DFT results

a-InGaZnO₄, O atom (bonded to 2 Ga and 2 Zn; to 2 Ga and 1 Zn without the defect; 3.66 Å from the defect) at an O vacancy (charge +2; the missing O was bonded to 1 Ga and 2 Zn; nearest metals Zn at 1.9 Å, Ga at 2.1 Å, Zn at 2.6 Å, Zn at 2.8 Å and Zn at 3.3 Å)
functional: LAK on r2SCAN geometries
remark: such values missed their lab check; a learned potential made the glass
oxygen-17 quadrupolar coupling C_Q: 2.43 MHz